Calculated properties

Compound & Symmetry & System & Theory & Calculated E$_{g}$ [eV] & experimental value \\
\hline
Mg3ZrCu4 & R-3m & (10-10) surface, 6.4 Å film & HISS & 0.00 & - \\
Pb2SnTeSe2 & Cm & - & DFT (r2SCAN) & 0.48 & - \\
RbScTe$_{2}$ & P6$_{3}$/mmc, hexagonal & - & HISS+SOC & 1.67 & - \\
Ba$_{2}$CN$_{2}$I$_{2}$ & C2/m, monoclinic & - & DFT-PBEsol & 3.54 & - \\
alpha-quartz silicon(IV) oxide & P3$_{2}$21, trigonal & (0001) face, t$_{film}$ = 9.1 Å & PBEsol+D3(BJ) & 3.83 & bulk SiO2 (quartz, P3121): band gap 9.0 eV (approximate) \\
NaLi3Au4Br8 & R-3m & - & RS-DDH & 4.64 & - \\
disodium peroxide & Immm, orthorhombic & (010) face, t$_{film}$ = 19.4 Å & HISS & 3.85 & - \\
FeCoPt & I4mm & (100) surface, 4.0 Å film & MS0 & 0.00 & - \\
TiSiO4 & - & (010) film, about 9 Å thick (on the ordered crystal's own axes) & HISS & 4.81 & - \\
Ti$_{8}$Ge$_{4}$AlSnPb$_{2}$ & C2/m, monoclinic & - & hybrid DFT (HSE06) & 0.00 & - \\
Ti$_{4}$Ta$_{4}$W$_{3}$ & C2/m, monoclinic & (110) face, t$_{film}$ = 4.5 Å & GAM & 0.00 & - \\
AgBSe$_{2}$ & I$\bar{4}$2d, tetragonal & - & hybrid DFT (HSE06) & 2.67 & - \\
Ba$_{2}$NbO$_{4}$ & I4/mmm, tetragonal & (001) face, t$_{film}$ = 19.8 Å & DFT (r2SCAN) & 0.00 & - \\
SrRhZn & P4/nmm, tetragonal & (100) face, t$_{film}$ = 4.5 Å & DFT (r2SCAN) & 0.00 & - \\
TaMn$_{4}$Al$_{3}$ & P4/mmm, tetragonal & (110) face, t$_{film}$ = 10.6 Å & hybrid DFT (HSE06) & 0.00 & - \\
Co$_{2}$Ag$_{2}$Cu$_{3}$ & C2/m, monoclinic & (001) face, t$_{film}$ = 11.8 Å & DFT-PBEsol & 0.00 & - \\